Simulation summary

Al₄AsSb₃ in Amm2
functional: PET-OMat-S (machine-learned potential)
elastic-constant Debye temperature TD: 294.1 K

K4H4TeS3 in P1
functional: DFT-HSE06
formation energy: -0.6 eV atom⁻¹